Calculated properties

the In0.625Al0.3125Ga0.0625As/In0.3125Ga0.6875As0.25P0.75 heterojunction (substrate: In0.375Al0.625As(001)) was studied in HSE06 + spin-orbit coupling, where its electron barrier from the first layer into the second equals 0.184 eV, its hole barrier from the first layer into the second equals 0.0596 eV, its computed first layer's gap equals 1.05 eV and its computed second layer's gap equals 1.29 eV.